Computed values

SrVI4 [C2/m]
functional: r2SCAN+U+rVV10
enthalpy of formation: -1.31 eV atom⁻¹

Mn0.75Fe0.25SiO3 [P2_1/c], substitutionally disordered alloy
functional: r2SCAN+U
enthalpy of formation: -2.65 eV atom⁻¹

Al2Te5 [C2/m]
functional: r2SCAN+rVV10
enthalpy of formation: -0.38 eV atom⁻¹

güggenite (Cu2MgO3)
functional: r²SCAN
enthalpy of formation: -1.47 eV atom⁻¹

BiGaF6 [R-3]
functional: r²SCAN
enthalpy of formation: -2.72 eV atom⁻¹

sodium hexabromoplatinate(IV) (Na2PtBr6) [R-3]
functional: r2SCAN+rVV10
enthalpy of formation: -1.00 eV atom⁻¹
lab value: Na2PtBr6 (phase not stated): formation enthalpy -221.8 kcal/mol (298 K)

Cu2CdGeTe4 [I-42m]
functional: r2SCAN+rVV10
enthalpy of formation: -0.20 eV atom⁻¹

MnV2TeO7 [P-1]
functional: r2SCAN+U
enthalpy of formation: -2.10 eV atom⁻¹